First-principles data

pristine Ta(110), surface Ta atom (bonded to H and 10 Ta, and to C of the adsorbate; level with the adsorbate-free surface's top heavy atom; one of 3 alike) beside the adsorbed product of the step AlMe2* → AlMe* + Me* (earlier: AlMe3 monomer dissociates at its bond to Me), coverage 0.81 per nm² / r²SCAN+rVV10 (remark: the product may have lower forms) / bonded Ta–H distance 2.30 Å / shortest Ta-Ta bond distance 2.78 Å / length of the longest tantalum–tantalum bond 3.30 Å / Ta(surface)-C(adsorbate) bond distance 2.44 Å